First-principles data

Q: What does PBEsol give for SrCa₃Ag₆In₂ in Pm?
A: The compression modulus is 54 GPa.

Q: What does PET-OMAD-S (machine-learned potential) give for Zr4Al7B in P-6m2?
A: The compression modulus is 106 GPa.

Q: What does PET-MAD-S 1.6+D3(BJ) (machine-learned potential) give for Zn₃SiGe₂P₆ in C2?
A: The compression modulus is 80 GPa.

Task: estimate the PBEsol result for AlB2-type YB2 in P6/mmm.
Answer: compression modulus 173 GPa